Simulation summary

| Formula | Symmetry | System | Method | Remark | on-site IFC of Fe (softest axis) [eV/Å²] | Middle eigenvalue of the on-site force-constant matrix of Fe [eV/Å²] | Largest eigenvalue of the on-site force-constant matrix of Fe [eV/Å²] |
|---|---|---|---|---|---|---|---|
| alpha-Al2O3 | R-3c | interstitial Fe, charge +2 | PBEsol | - | 35.2 | 35.2 | 38.0 |
| cubic aluminium arsenide | - | iron dopant on an aluminum site, q = -1, spin state 2S = 4 | HSE06 | - | 7.9 | 7.9 | 8.2 |
| 4H-carborundum | - | iron dopant on a carbon site, 4H, C(k) site, q = +2, 2 unpaired electrons, off-center Fe | HSE06 | from a small supercell, whose images affect the defect strongly | 6.5 | 19.2 | 19.4 |
| α-gallium sesquioxide | R-3c | iron dopant on a gallium site, charge state 0, 5 unpaired spins | PBEsol | - | 12.6 | 16.7 | 16.7 |
| carbon | Fd-3m | interstitial iron, charge state 0, 2 unpaired spins | r²SCAN | - | 39.9 | 48.2 | 69.8 |